Computed values

At the a mean-field microkinetic model on r2SCAN+rVV10//rev-vdW-DF2 (worse than guessing on published processes) level, thermal ALD of Rh on Rh(111) from Rh(acac)(cod), then AlH3(N(CH3)3) (doses: 10 Pa for 2 s then 100 Pa for 10 s, with 5 s purges, acac: acetylacetonate, cod: 1,5-cyclooctadiene) (remark: this model missed its lab check; the model has no sink for the precursor's carbon, so any that stays limits growth; the slab's lower magnetic state isn't used; no growth of Rh, with solid C favoured; that may be false, as this functional puts deposition too far uphill; not yet steady) shows a net areal density of Rh atoms added per cycle at 100 °C of 0.00 atoms/nm².